First-principles data

compound & system & functional & height gained by the nitrogen atom after 4.65 fs [angstrom] & height gained by the nitrogen atom after 9.81 fs [angstrom] & height gained by the nitrogen atom after 14.86 fs [angstrom] & height gained by the nitrogen atom after 23.07 fs [angstrom] & height gained by the nitrogen atom after 32.5 fs [angstrom] & height gained by the nitrogen atom after 52.29 fs [angstrom] \\
\hline
(100)-oriented TiN with 8.4 × 10¹⁴ oxygen atoms/cm² added to its bare surface & recoil ejection of N from the surface, N sitting 2.26 Å below the top atom, 3-fold coordinated to substrate Ti, one run after a 10.14 eV kick straight out along the normal, lateral cell area 0.71 nm², 0 K & r2SCAN molecular dynamics & 0.54 & 1.07 & 1.50 & 2.05 & 2.50 & 3.03 \\